crystal, space group, functional, result, experiment
Hf4C3, C2/m, r²SCAN, density 12.56 g/cm3; E_hull (compound itself excluded from the hull) 128 meV/atom; energy of cohesion 7.76 eV per atom; DOS at the Fermi level 0.28 per eV per atom, -
Ca3Al2O6, R-3, r²SCAN, density 2.97 g/cm3; E_hull (compound itself excluded from the hull) 74 meV/atom; energy of cohesion 5.99 eV per atom, "Ca3Al2O6 (cubic, Pa-3): density 3.04 g/cm³ (298 K)"
Mg4Zr3, I4/mmm, r²SCAN, density 3.90 g/cm3; E_hull (compound itself excluded from the hull) 11 meV/atom; energy of cohesion 3.43 eV per atom; DOS at the Fermi level 0.61 per eV per atom, -
Cu2SiTe2Se, Cmc2_1, r2SCAN+rVV10, density 5.69 g/cm3; E_hull (compound itself excluded from the hull) 63 meV/atom; energy of cohesion 3.61 eV per atom, -
Ba2CaWO6, I4/m, r2SCAN+rVV10, density 6.73 g/cm3; E_hull (compound itself excluded from the hull) -71 meV/atom; energy of cohesion 6.35 eV per atom, -
V4AlSn, Cmmm, r²SCAN, density 6.32 g/cm3; E_hull (compound itself excluded from the hull) 31 meV/atom; energy of cohesion 4.45 eV per atom; DOS at the Fermi level 0.82 per eV per atom, -
MgHgS2, P-4m2, r²SCAN, density 4.95 g/cm3; E_hull (compound itself excluded from the hull) 37 meV/atom; energy of cohesion 2.94 eV per atom, -
Ti3O5, C2/m, r²SCAN, density 4.28 g/cm3; E_hull (compound itself excluded from the hull) 4 meV/atom; DOS at the Fermi level 0.25 per eV per atom, "density 4.24 g/cm³ (monoclinic, X-ray density)"
Y5AsTe4, I4/mmm, r2SCAN+rVV10, density 6.07 g/cm3; E_hull (compound itself excluded from the hull) 35 meV/atom; energy of cohesion 5.09 eV per atom; DOS at the Fermi level 0.40 per eV per atom, -
Sr3Ga4Ge4, C2/m, r²SCAN, density 5.32 g/cm3; E_hull (compound itself excluded from the hull) 50 meV/atom; energy of cohesion 3.42 eV per atom; DOS at the Fermi level 0.24 per eV per atom, -
ZrBr, R-3m, optB86b-vdW, density 5.70 g/cm3; E_hull (compound itself excluded from the hull) -22 meV/atom; DOS at the Fermi level 0.18 per eV per atom, -
Ag6(TeO6)(O2), P-1, r2SCAN+rVV10, density 6.79 g/cm3; E_hull (compound itself excluded from the hull) 42 meV/atom; energy of cohesion 3.36 eV per atom, -